DFT (PBEsol) predicts that tetragonal MgCd3 in I4/mmm has a density of states within about 0.2 eV of the Fermi energy of 0.357 states/eV per atom, an intraband plasma frequency ωp (isotropic average) of 9.215 eV, a basal-plane Drude plasma energy ħω_p of 9.138 eV, a ħω_p,c of 9.368 eV, an orientation-averaged ρλ product of 8.268 10⁻¹⁶ Ω m² and an ab-plane ρ × λ of 8.450 10⁻¹⁶ Ω m². optB86b-vdW predicts that InAl3N3As in R3m has a density of states within about 0.2 eV of the Fermi energy of 0.137 states/eV per atom. hybrid DFT (HSE06) predicts that tetragonal AgCuAl3 in I4mm has a density of states within about 0.2 eV of the Fermi energy of 0.317 states/eV per atom. MS-PBEl gives cubic Ag2In in Fd-3m a density of states within about 0.2 eV of the Fermi energy of 0.331 states/eV per atom. AM05 predicts that rhombohedral Nb2AuC in R-3m (+1% biaxial strain parallel to (10-10)) has a density of states within about 0.2 eV of the Fermi energy of 0.501 states/eV per atom and a mean Fermi velocity ⟨vF⟩ of 4.713 10⁵ m/s. DFT (LDA) gives rhombohedral Nb2IrCo3 in R-3m (constrained to the Zr2IrCo3 lattice) a density of states within about 0.2 eV of the Fermi energy of 1.691 states/eV per atom, a spin polarization around the Fermi energy of -6.06 % and a largest local spin magnetic moment μ_spin of 0.321 μ_B. PBEsol+SOC predicts that tetragonal SrRu2As2 in I4/mmm has a density of states within about 0.2 eV of the Fermi energy of 0.362 states/eV per atom. hybrid DFT (HSE06) predicts that cubic MgNbCu4 in F-43m has a density of states within about 0.2 eV of the Fermi energy of 0.548 states/eV per atom. DFT (r2SCAN) predicts that orthorhombic NbMo5 in Cmmm has a density of states within about 0.2 eV of the Fermi energy of 0.497 states/eV per atom. r²SCAN+SOC gives tetragonal NbAuIn2 in P4/mmm (constrained to the NbCuIn2 lattice) a density of states within about 0.2 eV of the Fermi energy of 0.259 states/eV per atom and a mean Fermi velocity ⟨vF⟩ of 5.826 10⁵ m/s. r²SCAN+SOC gives orthorhombic SrAgZn2In in Imm2 a density of states within about 0.2 eV of the Fermi energy of 0.490 states/eV per atom. MN15-L gives tetragonal HfTi3C2N2 in P4/mmm a density of states within about 0.2 eV of the Fermi energy of 0.271 states/eV per atom. DFT (r2SCAN) gives Ti2InGa in P4/mmm a density of states within about 0.2 eV of the Fermi energy of 0.639 states/eV per atom, a mean Fermi velocity ⟨vF⟩ of 3.712 10⁵ m/s, an intraband plasma frequency ωp (isotropic average) of 4.076 eV, a basal-plane Drude plasma energy ħω_p of 4.725 eV, a ħω_p,c of 2.277 eV and an orientation-averaged ρλ product of 13.26 10⁻¹⁶ Ω m². DFT (r2SCAN) gives orthorhombic TiNbRu3Al in Amm2 a density of states within about 0.2 eV of the Fermi energy of 0.171 states/eV per atom. DFT (LDA) gives rhombohedral AlB3As4 in R3m (at a pressure of 8 GPa) a density of states within about 0.2 eV of the Fermi energy of 0.113 states/eV per atom. DFT (PBEsol) gives V2In in I4/mmm (-3% biaxial strain in the (001) plane, other dimensions held) a density of states within about 0.2 eV of the Fermi energy of 0.654 states/eV per atom, a mean Fermi velocity ⟨vF⟩ of 3.686 10⁵ m/s, an energy difference ΔE with respect to the unstrained lattice of 34.62 meV per atom and an average in-plane stress (tensile positive) of -12.79 GPa. r²SCAN+rVV10 predicts that trigonal SnVSe2Te2 in P3m1 has a density of states within about 0.2 eV of the Fermi energy of 0.425 states/eV per atom, a spin polarization around the Fermi energy of 26.44 % and a largest local spin magnetic moment μ_spin of 1.258 μ_B. DFT (r2SCAN) predicts that tetragonal BaPtAl3 in I4mm has a density of states within about 0.2 eV of the Fermi energy of 0.481 states/eV per atom. AM05 gives monoclinic FeCr2S4 (iron chromium sulfide) in C2/m (at a pressure of 6 GPa) a density of states within about 0.2 eV of the Fermi energy of 0.677 states/eV per atom. DFT (PBEsol) gives Hf3In in Pm-3n (at 6 GPa) a density of states within about 0.2 eV of the Fermi energy of 0.820 states/eV per atom. hybrid DFT (HSE06) gives tetragonal CsN2 in I4/mmm a density of states within about 0.2 eV of the Fermi energy of 0.535 states/eV per atom and a mean Fermi velocity ⟨vF⟩ of 4.601 10⁵ m/s. DFT (PBEsol) gives tetragonal Zr5MoSi4 in P4/m a density of states within about 0.2 eV of the Fermi energy of 0.468 states/eV per atom, an arithmetic mean of the Voigt and Reuss shear moduli of 104.9 GPa, a VRH Young's modulus of 257.4 GPa, an elastic stiffness coefficient c11 of 308.3 GPa, an elastic stiffness coefficient c12 of 84.03 GPa and an elastic stiffness coefficient c13 of 102.8 GPa. DFT (r2SCAN) gives trigonal SrMgCu2Ag2 in P-3m1 (constrained to the SrMgCu2Zn2 lattice) a density of states within about 0.2 eV of the Fermi energy of 0.355 states/eV per atom. TM gives trigonal TaNbSi2C4 in P3m1 (-1.5% biaxial strain parallel to (10-10)) a density of states within about 0.2 eV of the Fermi energy of 0.356 states/eV per atom, an energy difference ΔE with respect to the unstrained lattice of 7.603 meV per atom and an average in-plane stress (tensile positive) of -6.766 GPa. DFT (PBEsol) gives tetragonal CdTiTa in P4/nmm a density of states within about 0.2 eV of the Fermi energy of 0.763 states/eV per atom, an arithmetic mean of the Voigt and Reuss shear moduli of 52.84 GPa, a VRH Young's modulus of 137.6 GPa, an elastic stiffness coefficient c11 of 188.1 GPa, an elastic stiffness coefficient c12 of 88.53 GPa and an elastic stiffness coefficient c13 of 97.03 GPa. hybrid DFT (HSE06) gives orthorhombic Nb (niobium metal) in Fddd (at a pressure of 3 GPa) a density of states within about 0.2 eV of the Fermi energy of 0.884 states/eV per atom and a mean Fermi velocity ⟨vF⟩ of 6.501 10⁵ m/s. hybrid DFT (HSE06) gives orthorhombic TiW in Cmm2 a density of states within about 0.2 eV of the Fermi energy of 0.916 states/eV per atom. hybrid DFT (HSE06) gives tetragonal BaAu5Zn in I-4m2 (remark: doubtful) a density of states within about 0.2 eV of the Fermi energy of 0.341 states/eV per atom. LDA (VWN) predicts that hexagonal Mn3Ge ([0001] axis strained by -2.25%, remaining dimensions unchanged) has a density of states within about 0.2 eV of the Fermi energy of 1.444 states/eV per atom, a spin polarization around the Fermi energy of -19.00 % and a largest local spin magnetic moment μ_spin of 1.973 μ_B. In experiments on unstrained Mn3Ge (hexagonal, P63/mmc), the ordered moment is 2 μB (for Mn, neutron diffraction). HSE12 predicts that tetragonal PtCu in P4mm has a density of states within about 0.2 eV of the Fermi energy of 0.328 states/eV per atom. PBEsol+D3(BJ)+SOC predicts that tetragonal Ba2SrAg in P4mm has a density of states within about 0.2 eV of the Fermi energy of 0.993 states/eV per atom and a mean Fermi velocity ⟨vF⟩ of 3.047 10⁵ m/s. DFT (PBEsol) predicts that orthorhombic LaTiC in Pmmn (constrained to the LaScC lattice) has a density of states within about 0.2 eV of the Fermi energy of 1.063 states/eV per atom and an orientation-averaged ρλ product of 15.97 10⁻¹⁶ Ω m².